Computed values

Compound, Symmetry, System, Method, e²qQ/h of ⁷³Ge [MHz], Nuclear quadrupole coupling asymmetry η, net spin within the atom's Voronoi cell [electrons]
rutile GeO2, P42/mnm, "Si on Ge's site next to a vacancy of Ge, charge -3, spin 1/2, about C1 symmetry, nucleus: Ge with 6 O at 1.77 to 1.95 Å, 3.55 Å from the atom with the most spin", HSE06, 48.8, 0.46, 0.000